Calculated properties

| compound | space group | case | method | result | experiment |
|---|---|---|---|---|---|
| BaSrInVO6 | F-43m | - | DFT-PBEsol | ΔH_f -2.52 eV/atom | - |
| Mn₃Ge | No. 221 | -3% uniaxial strain along [001] | TM | total magnetic moment per atom 1.32 Bohr magnetons per atom | unstrained Mn3Ge (D0_22, I4/mmm): saturation moment per atom 0.23 μB (298 K, composition Mn3.4Ge) |
| AgBC₄N₄ | No. 215 | -0.8% biaxial strain in the (001) plane | DFT-PBEsol | V/N 18.3 Å³ per atom | - |
| Cr2AsTe6 | P-31m | on the lattice of Cr2SbTe6 | SCAN+rVV10 | total magnetic moment per atom 0.49 Bohr magnetons per atom | - |
| LaFeCuAl₅ | No. 44 | +2.25% shear strain between [001] and [010] | optB88-vdW | density of states within about 0.2 eV of the Fermi energy 0.522 states/eV per atom; total energy per atom referenced to zero strain 1.353 meV/atom; shear stress 1.086 GPa | - |
| Ag₄SiGeS₆ | No. 1 | +1% uniaxial strain along [100] | DFT-PBEsol | V/N 21.0 Å³ per atom | - |
| Sr₂TiPtO₆ | No. 87 | - | DFT-HSE06 | computed VBM–CBM gap 2.53 eV | - |
| VWCr₄ | No. 51 | - | DFT-PBEsol | calculated density 9.864 g cm⁻³; mean NN distance 2.478 angstrom; lattice constant a 4.729 angstrom; b lattice parameter 4.723 angstrom; cell length c 6.675 angstrom; average distance from the V site to its 16 nearest neighbors 2.792 angstrom | - |
| Ge₂Bi₂Te₅ | No. 8 | +0.8% biaxial strain in the (100) plane | evGW0@PBEsol | computed VBM–CBM gap 0.44 eV | - |
| Mg₂Cd₃Se₄Te | No. 44 | - | MACE-MPA-0 (machine-learned potential) | V/N 30.3 Å³ per atom | - |
| Mn2Fe4CoNi5 | Pmm2 | -1% uniaxial strain along [010] | MEAM (force field) | V/N 11.5 Å³ per atom | - |
| HgMnH₆ | No. 12 | - | r2SCAN+rVV10 | average H-site bond length (first coordination sphere) 1.665 angstrom | - |